Simulation summary

Formula  System  Method  Remark  Result
amorphous indium gallium zinc oxide with an atomic ratio of In:Ga:Zn = 4:1:1  Ga atom (with a share of the trapped electrons; neighbours O at 1.82, 1.84 and 1.95 Å; nearest metal In at 2.60 Å; 1.47 Å from the defect) at an O vacancy with one H 3.2 Å away (charge -1; as H on metal; the missing O was bonded to 2 In, 1 Ga and 1 Zn; the metals nearest to the vacant site are Ga at 1.5 Å, In at 1.9 Å, In at 2.1 Å, Ga at 3.7 Å and In at 3.8 Å)  r2SCAN ΔSCF  not checked against measurements; a learned potential made the glass; it may ionize in a larger cell; metals trap two of the electrons, and in HSE06 such forms are almost never as stable as charge +1; includes a lasting rearrangement of the glass; without the cell's charged background, about 0.2 eV higher per unit of positive charge  core-electron binding energy shift ΔCEBE of Ga 2p from the Ga mean in the defect-free film -0.43 eV
amorphous gallium zinc oxide with an atomic Ga:Zn ratio of 1:1  Ga atom (with a share of the trapped electrons; neighbours O at 1.87, 1.92 and 1.93 Å; nearest metal Ga at 2.64 Å; 1.58 Å from the defect) at an O vacancy (charge 0; the missing O was bonded to 3 Ga; nearest metals Ga at 1.6 Å, Ga at 1.7 Å, Ga at 2.4 Å, Zn at 3.0 Å and Zn at 3.4 Å)  LAK ΔSCF on r2SCAN geometries  not checked against measurements; a learned potential made the glass  core-electron binding energy shift ΔCEBE of Ga 2p from the Ga mean in the defect-free film -0.19 eV
amorphous In-Ga oxide (In:Ga = 2:1)  Ga atom (neighbours O at 1.80, 1.88 and 1.90 Å; H at 1.73 Å; nearest metal In at 3.21 Å; 1.73 Å from the defect) at an O vacancy holding one H (charge +1; as H on metal; the missing O was bonded to 2 In and 1 Ga; nearest metals Ga at 1.9 Å, In at 2.1 Å, In at 2.2 Å, In at 3.4 Å and In at 3.6 Å)  r2SCAN ΔSCF  not checked against measurements; a learned potential made the glass; without the cell's charged background, about 0.2 eV higher per unit of positive charge  core-electron binding energy shift ΔCEBE of Ga 2p from the Ga mean in the defect-free film 0.52 eV
4H-SiC  substitutional Cl on the C site neighboring substitutional Ga on the Si site, 4H polytype, charge -2, on the C site with 4 Si at 1.88 to 1.90 Å and the Si site with 4 C at 1.88 to 1.89 Å, atom: Ga with 3 C at 1.94 Å and 1 Cl at 2.30 Å, part of the defect  r2SCAN ΔSCF  such values missed their lab check, which had only other elements  Ga 2p BE shift referenced to the gallium-on-silicon defect with charge -1 0.70 eV; initial-state component of the Ga 2p XPS chemical shift, referenced to gallium substituting for silicon in the -1 charge state 0.68 eV; final-state component of the Ga 2p CLS (vs. Ga_Si with q = -1) 0.02 eV
amorphous In-Ga-Zn oxide (In:Ga:Zn = 3:1:1)  Ga atom (neighbours O at 1.83, 1.88 and 1.88 Å; H at 1.63 Å; nearest metal Ga at 3.14 Å; 1.63 Å from the defect) at an O vacancy holding two H (charge 0; as two H on metals; the missing O was bonded to 2 In and 1 Ga; nearest metals In at 1.8 Å, Ga at 2.0 Å, In at 2.9 Å, Zn at 3.1 Å and In at 3.3 Å)  HSE06 ΔSCF on r2SCAN geometries  not checked against measurements; a learned potential made the glass; includes a lasting rearrangement of the glass  core-electron binding energy shift ΔCEBE of Ga 2p from the Ga mean in the defect-free film 0.44 eV
amorphous In-Ga-Zn oxide (In:Ga:Zn = 2:3:1)  nearest metal to an H on metal at interstitial H (charge -1)  HSE06 ΔSCF on r2SCAN geometries  not checked against measurements; a learned potential made the glass; without the cell's charged background, about 0.2 eV higher per unit of positive charge; most sites include a lasting rearrangement of the glass; most sites probably have a lower form  mean shift in Ga 2p core-electron binding energy (ΔCEBE) across 15 sites where the atom is gallium, measured from that element's average in the defect-free film -0.22 eV; minimum Ga 2p core-level binding-energy shift over 15 Ga sites (relative to the Ga mean in the defect-free film) -0.90 eV; Ga 2p chemical shift with respect to the average Ga 2p binding energy in the defect-free film, highest of 15 sites where that atom is gallium 0.12 eV; mean Ga 2p binding-energy shift of the 7 sites coordinated by 3 O and 1 H, referenced to the mean for Ga in the defect-free film -0.19 eV; mean Ga 2p binding-energy shift of the 6 sites coordinated by 4 O and 1 H, referenced to the mean for Ga in the defect-free film -0.13 eV
amorphous gallium zinc oxide with an atomic Ga:Zn ratio of 5:1  Ga atom (neighbours O at 1.84, 1.84 and 1.94 Å; H at 1.54 Å; nearest metal Ga at 2.96 Å; 1.54 Å from the defect) at an O vacancy holding one H (charge -1; as H on metal; the missing O was bonded to 3 Ga; nearest metals Ga at 1.8 Å, Ga at 1.8 Å, Ga at 1.9 Å, Zn at 3.6 Å and Ga at 3.6 Å)  LAK ΔSCF on r2SCAN geometries  not checked against measurements; a learned potential made the glass; metals trap two of the electrons; without the cell's charged background, about 0.2 eV higher per unit of positive charge  core-electron binding energy shift ΔCEBE of Ga 2p from the Ga mean in the defect-free film -0.46 eV
SiO2 on the polar faces of GaN  Ga atom (bonded to 1 F at 1.78 Å and 3 N at 1.93 to 1.95 Å; bonded to the added F; 0.8 Å into the GaN from the interface at the Ga face (0001) of GaN) at a Ga dangling bond (backed by three N) with added F (charge 0; at the interface at the Ga face (0001) of GaN) in a stack  PBEsol ΔSCF on HSE06 geometries  atoms' shifts narrowly missed their lab check; one small model of the interface  shift in the gallium 2p core-electron binding energy from its mean inside the pristine GaN -0.03 eV; Ga 2p initial-state shift with respect to the average binding energy in the interior of the GaN without the defect -0.40 eV; screening part of ΔBE(Ga 2p) vs. avg. BE inside defect-free GaN 0.37 eV
amorphous gallium zinc oxide with an atomic Ga:Zn ratio of 1:2  Ga atom (with a share of the trapped electrons; neighbours O at 1.84, 1.88 and 1.92 Å; nearest metal Zn at 2.53 Å; 1.54 Å from the defect) at an O vacancy (charge 0; the missing O was bonded to 2 Ga and 2 Zn; nearest metals Ga at 1.5 Å, Zn at 1.5 Å, Ga at 1.9 Å, Zn at 2.9 Å and Ga at 3.5 Å)  r2SCAN ΔSCF  not checked against measurements; a learned potential made the glass  core-electron binding energy shift ΔCEBE of Ga 2p from the Ga mean in the defect-free film -0.60 eV